Calculated properties

| Formula | System | Method | Remark | Principal ¹¹⁵In hyperfine coupling constant of smallest magnitude [MHz] | Principal ¹¹⁵In hyperfine coupling constant of intermediate magnitude [MHz] | ¹¹⁵In HFC tensor principal value of greatest magnitude [MHz] |
|---|---|---|---|---|---|---|
| bixbyite In2O3 | S(O) defect, charge +1, spin 1/2, about C1 symmetry, nucleus: In with 6 O at 2.11 to 2.33 Å, 4.58 Å from the atom with the most spin | hybrid DFT (HSE06) | this charge is never the stable one; the isotropic part lacks core polarization | -90.4 | -107 | -108 |